| crystal | symmetry | system | functional | remark | result |
|---|---|---|---|---|---|
| monoclinic hafnia | P2₁/c, No. 14 | defect pair of Cu at an interstitial site and a substitutional Sc impurity at the Hf site, charge +1, spin 1/2, about C1 symmetry, nucleus: O with 1 Cu at 1.91 Å and 3 Hf at 2.13 to 2.20 Å, 1.91 Å from the atom with the most spin | DD-PBE0 on HSE06 geometries | - | ¹⁷O isotropic hyperfine coupling constant -31.0 MHz; uniaxial hyperfine constant b of the oxygen-17 nucleus (A∥ = a + 2b) -16.2 MHz; oxygen-17 quadrupole coupling constant (QCC) -3.07 MHz; spin-up minus spin-down electron count in the atom's Voronoi cell 0.088 electrons |
| alpha-aluminum oxide | - | defect pair of a substitutional Ge impurity at the Al site and a substitutional Ge impurity at the Al site, charge +1, spin 1/2, about C3 symmetry, nucleus: O with 4 Al at 1.85 to 1.97 Å, 4.19 Å from the atom with the most spin, mean of 3 alike | DD-PBE0 on HSE06 geometries | this charge is never the stable one | ¹⁷O isotropic hyperfine coupling constant -3.94 MHz; uniaxial hyperfine constant b of the oxygen-17 nucleus (A∥ = a + 2b) -0.58 MHz; oxygen-17 quadrupole coupling constant (QCC) 2.24 MHz; spin-up minus spin-down electron count in the atom's Voronoi cell 0.003 electrons |
| baddeleyite (zirconium dioxide) | - | substitutional Co impurity at the Zr site, charge 0, spin 5/2, about C1 symmetry, nucleus: O with 1 Co at 2.06 Å and 3 Zr at 2.13 to 2.24 Å, 2.06 Å from the atom with the most spin | r2SCAN on HSE06 geometries | in a test radical the isotropic part was over 25% off the all-electron value | ¹⁷O isotropic hyperfine coupling constant -11.7 MHz; uniaxial hyperfine constant b of the oxygen-17 nucleus (A∥ = a + 2b) -2.94 MHz |